monoclinic HfO2 [P21/c], Ag on Hf's site, net spin 0 μB at charge -1 and 1 μB at charge -2 by HISS (remark: such values missed their lab check) => relaxation energy in charge state -1, from the equilibrium geometry of charge state -2 1.34 eV, dimensionless Huang–Rhys coupling constant S for the defect relaxing in charge state -1 from its charge -2 geometry 39, effective phonon energy at charge -1, -1/-2 configuration coordinate 30 meV, relaxation energy in charge state -2, from the equilibrium geometry of charge state -1 1.41 eV, dimensionless Huang–Rhys coupling constant S for the defect relaxing in charge state -2 from its charge -1 geometry 46, effective phonon energy at charge -2, -1/-2 configuration coordinate 26 meV